Simulation summary

According to HSEsol, AlHg4Tl2Br3Cl6 (space group P1) has a net magnetic moment μ of 0.0 μ_B/atom.
According to hybrid DFT (HSE06), Sm3LiSiSe3S4 (space group P63) (remark: 4f moments left out) has a net magnetic moment μ of 0.0 μ_B/atom.
At the DFT (r2SCAN) level, ScTaNbO2N3 (space group Cmc21) shows a net magnetic moment μ of 0.0 μ_B/atom.
At the DFT (r2SCAN) level, Pt2B (space group P42/mnm) shows a net magnetic moment μ of 0.0 μ_B/atom.